DFT results

Crystal, Symmetry, Case, Theory, Remark, Electron affinity (EA) [eV], experiment
rutile GeO2(001) surface, P4_2/mnm, t_film = 8.7 Å, GGA-PBE, -, 6.37, -
wurtzite AlP(10-10) surface, -, t_film = 10.0 Å, GGA-PBEsol, -, 3.98, -
ScYO3, C2/m, "(100) surface, 5.8 Å film", GGA-PBEsol, -, 1.95, -
Bi2O2Te(101) surface, I4/mmm, t_film = 3.8 Å, r2SCAN meta-GGA, -, 3.69, -
ordered InSe0.5S0.5, R3m, "2D form, 4-layer slab", HSE06@PBE, doubtful, 4.99, -
fluorite CdF2(111) surface, Fm-3m, t_film = 15.6 Å, HSE06@PBE, -, 4.71, "CdF2 (fluorite, Fm-3m): electron affinity 4 eV (single crystal, photoemission yield)"
ordered SrHf0.5Ti0.5O3(100) surface, I4/m, t_film = 5.6 Å, GGA-PBEsol, -, 1.78, -
GeBiSbTe4, -, "neutral Te vacancy (next to 3 Bi and 3 Ge) in a sheet, 28-atom cell", HSE06@PBE, doubtful, 4.26, -
ordered Zr0.5Ti0.5O2(100) surface, Pmn2_1, t_film = 5.8 Å, r2SCAN meta-GGA, -, 3.22, -
ordered InTe0.5S0.5(100) surface, Pmn2_1, t_film = 8.4 Å, PW91, -, 4.58, -
gallium sulfide GaS, R3m, "2D form, 1L", DFT-LDA, -, 4.04, -
ordered Hf0.5Ti0.5O2(100) surface, C2/m, t_film = 10.0 Å, rev-vdW-DF2, -, 4.24, -
ordered Mg0.25Cd0.25Zn0.5S(11-20) surface, P3m1, t_film = 9.8 Å, HSE06@PBE, -, 3.36, -
Al2SeS, -, "Cd substituting for Al (next to 1 Al and 3 S) in a sheet, 4.17% Cd", GGA-PBEsol, doubtful, 5.59, -
ordered Cd0.5Zn0.5ClBr, Cm, "2D form, 2-layer slab", DFT-LDA, -, 4.15, -
ordered Al0.75In0.25As0.25Sb0.75(11-20) surface, R3m, t_film = 13.0 Å, HSEsol, -, 4.30, -
B3 AlAs(110) surface, -, t_film = 6.0 Å, PBE+D3(BJ), -, 5.05, AlAs (F-43m): electron affinity 3.5 eV (approximate value)
AlB3N3P(010) surface, Cm, t_film = 7.0 Å, LAK, -, 3.92, -
scandium yttrium nitride ScYN2, -, "film with its surfaces parallel to the (11-20) planes, about 8 Å thick, with gallium in place of the outermost scandium", GGA-PBE, -, 2.07, -
CsTlClI(110) surface, P4mm, t_film = 13.7 Å, WC, -, 1.97, -
Cd3SeTe2(010) surface, Imm2, t_film = 6.7 Å, r2SCAN meta-GGA, -, 3.79, -
Sb3GaSe2S2Te2, -, 2D form, BLYP, doubtful, 4.33, -
Tl2O, R-3m, "sheet, 2 layers", PBE+D3(BJ), -, 3.72, -
ordered In0.75Ga0.25As0.5Sb0.5(010) surface, Cm, t_film = 11.0 Å, r2SCAN meta-GGA, -, 4.13, -
gallium aluminum arsenide GaAl2As3, I-4m2, "(100) facet, t_film = 4.0 Å", GGA-PBEsol, -, 3.79, -
ordered Mg0.5Cd0.5Se(11-20) surface, R3m, t_film = 8.6 Å, HSE06@PBE, -, 3.76, -
SnOS(001) surface, P2_13, t_film = 5.7 Å, DFT-LDA, -, 5.58, -
sinoite (Si2N2O), -, "(010) facet, t_film = 5.5 Å", PBEsol+D3, -, 3.85, -
CdCaAsCl(11-20) surface, P-6m2, t_film = 4.7 Å, GGA-PBE, -, 2.74, -
tetragonal ZrO2(100) surface, -, t_film = 3.6 Å, GGA-PBEsol, -, 2.63, ZrO2 (phase not stated): electron affinity 2.5 eV
Ga2S2Te, I41md, "(100) surface, 14.5 Å film", PBE+D3(BJ), -, 3.42, -
LiO4I, I41/a, "sheet, 4 layers", PBEsol+D3(BJ), -, 6.49, -